Formula; Case; Method; Remark; Mean electronic dielectric constant
tetragonal P42/nmc phase of Hf0.5Zr0.5O2 with Mg on 3.12% of the cation sublattice, 1.56% of O sites vacant for charge compensation and a further 3.12% vacant without compensation; fully relaxed Zr16Hf15MgO61 supercell, one special quasi-random structure; r2SCAN; "not checked against measurements; the tetragonal cell is distorted, and is tetragonal only on average; the cell is held, and may deform if free"; 5.32
P21/c monoclinic phase of ZrO2 with Al dopants at 12.5% of cation sites and charge-neutralizing O vacancies at 3.12% of sites; fully relaxed Zr28Al4O62 supercell, one special quasi-random structure; r2SCAN+rVV10; not checked against measurements; 4.67
polar orthorhombic (Pca21) HfO2 with Gd on 12.5% of the cation sites, Si on 6.25% of the cation sites and compensating vacancies on 3.12% of the O sites; stress-free, one quasi-random Hf26Gd4Si2O62 cell; PBEsol; "not checked against measurements; the polar phase is strongly distorted"; 4.85
tetragonal (P42/nmc) Hf0.5Zr0.5O2 with Ba on 3.12% of the cation sites and compensating vacancies on 1.56% of the O sites; clamped to the polar phase's (001) plane at +1% biaxial strain, in its own lowest orientation, one quasi-random Zr16Hf15BaO63 cell; r2SCAN; "not checked against measurements; the tetragonal cell is distorted, and is tetragonal only on average"; 4.79